{"formula": "a-SiO₂ with a surface OH coverage of 4.1 per nm²", "case": "reaction [CHO2]* + HfCl4 → Cl* + [CHO2]HfCl3 at a full inhibitor layer of HCOOH (bound by HCOOH + OH* → CHO2* + H2O; 4.1 per nm²), 1.45 nm² cell", "xc": "HSE06-D3(BJ)//r2SCAN+rVV10", "remark": "not checked against measurements; from a constrained structure, not a true saddle; one patch of a glass that a learned potential made; the slab has a lower form", "transition-state energy (relative to the separated reactants) [eV]": 0.10, "activation barrier (from the adsorbed state) [eV]": 1.38}
{"formula": "a-InGaZnO₄", "case": "O atom (neighbours Ga at 1.89 Å (which has 4 O), Zn at 1.93 Å (4 O), In at 2.02 Å (4 O); 3.0 Å from the defect) at an O vacancy holding one H (charge 0; as H on metal; the missing O was bonded to 2 In, 1 Ga and 1 Zn; nearest metals In at 1.9 Å, In at 2.1 Å, Zn at 2.2 Å, Ga at 3.3 Å and Ga at 3.4 Å)", "xc": "HSE06 on r2SCAN geometries", "remark": "not checked against measurements; a learned potential made the glass; it may ionize in a larger cell; this form is never the stable one in HSE06", "isotropic ¹⁷O hyperfine coupling [MHz]": -37.9, "principal ¹⁷O hyperfine value (smallest in size) [MHz]": -27.2, "principal ¹⁷O hyperfine value (middle in size) [MHz]": -27.6, "principal ¹⁷O hyperfine value (largest in size) [MHz]": -58.9}